1. Cr(CO)$_{6}$ adsorbed on the clean Rh(111) surface, undissociated, 1.01 molecules/nm²: r2SCAN+rVV10 (remark: at best metastable, as a reacted form is lower in r2SCAN+rVV10) minimum nonbonded O(ads)···Rh(surf) distance 2.85 Å